First-principles data

| Formula | Symmetry | Case | Method | Remark | Result | observed |
|---|---|---|---|---|---|---|
| K2RuO2F | P-3m1 | - | BEEF-vdW | - | atomic volume 14.9 Å^3/atom | - |
| Pd2InGa | P4/mmm | - | HSE06 | doubtful | D(E) averaged from about 0.2 eV below to about 0.2 eV above E<sub>F</sub> 0.274 states/eV per atom; average Fermi velocity 9.924 10⁵ m/s | - |
| W<sub>4</sub>GeSi<sub>7</sub> | P4mm, No. 99 | - | PBEsol | - | electron-phonon resistivity at 300 K 12.6 μΩ cm | - |
| GeS<sub>2</sub> | Fdd2, No. 43 | under +4.5% shear between [001] and [010] | PBEsol | - | static dielectric constant κ 7.0 | - |
| AlRbSi | P6<sub>3</sub>/mmc, No. 194 | - | LDA | - | atomic volume 28.6 Å^3/atom | - |
| In2Ga3P4As | R3m | - | r2SCAN | - | effective mass of electrons 0.12 m0 | - |
| CaZnCdGaAl | C2 | - | PBEsol | - | calculated bandgap 0.00 eV | - |
| TiBaAs<sub>2</sub> | P6<sub>3</sub>/mmc, No. 194 | - | r2SCAN | - | atomic volume 24.7 Å^3/atom | - |
| AlAgSe<sub>2</sub> | P3m1, No. 156 | - | HSE06 | - | calculated bandgap 1.85 eV | AlAgSe2 (chalcopyrite, I-42d): band gap 2.55 eV |
| YScCdAg | F-43m | - | vdW-DF3-opt1 | - | softest optical mode frequency at q = 0 (negative if unstable) 70.62 1/cm | - |
| ZnLiKSe<sub>2</sub> | I-4m2, No. 119 | - | PET-OMAD-S (machine-learned potential) | - | softest optical mode frequency at q = 0 (negative if unstable) 77.39 1/cm; average lattice thermal conductivity at room temperature 2.223 W/mK; in-plane (⊥ c) lattice thermal conductivity at room temperature 2.890 W/mK; lattice thermal conductivity in the c direction at room temperature 0.887 W/mK; directionally averaged lattice thermal conductivity at room temperature without isotope scattering 2.281 W/mK | - |
| Al<sub>3</sub>WHf<sub>2</sub> | R-3m, No. 166 | under uniaxial strain of +1.5% in the [0001] direction | AM05 | - | atomic volume 17.3 Å^3/atom | - |